α-Al2O3 (R-3c), C on Al's site next to N on O's site, charge +1, spin 1/2, about C1 symmetry, nucleus: Al with 5 O at 1.76 to 2.06 Å and 1 N at 2.13 Å, 2.13 Å from the atom with the most spin
functional: r2SCAN on HSE06 geometries
remark: this charge is never the stable one; the isotropic part lacks core polarization
a$_{iso}$(²⁷Al): -10.1 MHz
axial hyperfine coupling constant b of ²⁷Al with A∥ = a + 2b: 0.50 MHz